{"compound": "M'-yttrium orthotantalate", "space_group": "#13", "method": "RPBE", "electron effective mass [m_e]": 1.76}
{"compound": "hafnium dioxide (HfO2)", "space_group": "#29", "system": "-0.8% uniaxial strain along [010]", "method": "DFT (PBEsol)", "electron effective mass [m_e]": 1.71}
{"compound": "Cs2LiInBr6", "space_group": "#123", "method": "DFT (PBEsol)", "electron effective mass [m_e]": 0.39}
{"compound": "NaTaO3", "space_group": "R-3", "method": "DFT (PBE)", "electron effective mass [m_e]": 1.99}
{"compound": "YSc2GaN4", "space_group": "Cm", "system": "at 4 GPa", "method": "DFT (PBEsol)", "electron effective mass [m_e]": 0.29}
{"compound": "SnMgO2", "space_group": "#6", "system": "at 16 GPa", "method": "PBE+D3(BJ)", "electron effective mass [m_e]": 0.45}
{"compound": "ordered InGa0.5Al0.5O3", "space_group": "#146", "method": "DFT (PBEsol)", "electron effective mass [m_e]": 0.23}
{"compound": "dicesium trisulfide (Cs2S3)", "space_group": "#36", "method": "PBE+D3", "electron effective mass [m_e]": 0.69}
{"compound": "disodium disilicate (Na2Si2O5)", "space_group": "#37", "system": "+1% biaxial strain in the (001) plane", "method": "DFT (PBE)", "electron effective mass [m_e]": 0.51}
{"compound": "ordered Hf0.25Ti0.75O2", "space_group": "#21", "method": "r2SCAN+D3(BJ)-ATM", "electron effective mass [m_e]": 0.73}
{"compound": "CaZn2P2", "space_group": "#164", "system": "-2% biaxial strain in the (0001) plane", "method": "SCAN", "electron effective mass [m_e]": 0.34}
{"compound": "ordered Sn0.25Ge0.5Si0.25O2", "space_group": "#47", "system": "-1% uniaxial strain along [010]", "method": "DFT (PBE)", "electron effective mass [m_e]": 0.23}
{"compound": "Pb2MnHgO4", "space_group": "P4/mmm", "system": "at 2.5 GPa", "method": "DFT (PBE)", "electron effective mass [m_e]": 0.43}
{"compound": "indium sesquioxide (In2O3)", "space_group": "#148", "method": "DFT (PBEsol)", "electron effective mass [m_e]": 0.18, "expt.": "In2O3 (cubic, Ia-3): electron mass 0.3 m_e"}
{"compound": "cubic cesium lead tribromide", "space_group": "#221", "method": "LAK", "electron effective mass [m_e]": 0.25}
{"compound": "ordered Sn0.25Si0.75C", "space_group": "#215", "system": "+1.6% uniaxial strain along [111]", "method": "DFT-LDA", "electron effective mass [m_e]": 0.55}
{"compound": "HfSiC2", "space_group": "#115", "method": "LAK", "remark": "doubtful: the gap is so narrow that the bands may be inverted", "electron effective mass [m_e]": 0.40}
{"compound": "ordered Hf0.5Zr0.5S1.5Se0.5", "space_group": "#156", "system": "+2% uniaxial strain along [0001]", "method": "r2SCAN+rVV10", "electron effective mass [m_e]": 0.57}
{"compound": "ScInGaN3", "space_group": "#156", "method": "DFT (PBEsol)", "electron effective mass [m_e]": 0.14}
{"compound": "HgZnS2", "space_group": "Cm", "system": "+3% uniaxial strain along [010], other dimensions held", "method": "SCAN", "electron effective mass [m_e]": 0.10}
{"compound": "SiMoN2F4", "space_group": "#38", "method": "AM05", "remark": "doubtful", "electron effective mass [m_e]": 2.20}
{"compound": "ordered Sr0.5Ca0.5Te", "space_group": "#123", "method": "PBEsol+D3", "remark": "doubtful", "electron effective mass [m_e]": 0.33}
{"compound": "ScInN2", "space_group": "R-3m", "method": "DFT (PBEsol)", "electron effective mass [m_e]": 0.69}
{"compound": "39R-carborundum", "method": "DFT (PBEsol)", "electron effective mass [m_e]": 0.47, "expt.": "SiC (phase not stated): electron mass 0.6 m_e"}